Calculated properties

- Ca-doped m-HfO2 (space group P21/c), 3.12 cat.% Ca, with 1.56% compensating and 3.12% uncompensated vacancies on the O sites, stress-free, one quasi-random Hf31CaO61 cell: r2SCAN+rVV10 Bader charge of Ca (average) 1.48 e, Bader charge of Hf (average) 2.64 e, Bader charge of O (average) -1.37 e